With the study of adsorption in HSE06+D4 (starting from r2SCAN's structures), we obtain for the (001) face of Ni6Pd5Ge6 (space group #139) a ΔE_ads(CO) at the HSE06-D4 level of -0.22 eV.

Calculations on the (010) face of LaBi2CuO4Br2 (space group #21) with the study of adsorption in HSE06+D4 (starting from r2SCAN's structures) yield a ΔE_ads(CO) at the HSE06-D4 level of -0.85 eV.

Calculations on the (110) surface of BiCuBr4 (space group P4122) (slab: large) with the study of adsorption in HSE06+D4 (starting from r2SCAN's structures) yield a ΔE_ads(CO) at the HSE06-D4 level of -0.67 eV.

With the study of adsorption in HSE06+D4 (starting from r2SCAN+rVV10's structures), we obtain for the (100) surface of Mg2Sn2AsP3 (space group C2) a ΔE_ads(CO) at the HSE06-D4 level of -0.50 eV.